crystal	system	method	remark	¹⁷O quadrupole coupling constant (C_Q) [MHz]
amorphous InGaZnO4 of low density (5.24 g/cm³)	O atom (bonded to 3 Zn; 2.99 Å from the defect) at an O vacancy (charge +2; the missing O was bonded to 1 In, 1 Ga and 1 Zn; nearest metals In at 2.2 Å, Zn at 2.7 Å, Ga at 2.8 Å, Zn at 3.0 Å and Zn at 3.2 Å)	LAK on r²SCAN geometries	such values missed their lab check; a learned potential made the glass	3.64